Calculated properties

1. TiNiIr2 (P4/mmm): r²SCAN states at the Fermi level 0.54 per eV per atom
2. Sc3Cu (Immm): r²SCAN unscreened plasma energy of free electrons 3.28 eV, least unscreened plasma energy over polarisations 2.94 eV, lowest plasmon 12.87 eV, plasmonic quality −ε1/ε2 at 633 nm 0.05, sunlight absorbed by an opaque piece 44 %, daylight through a 10 nm film 32 %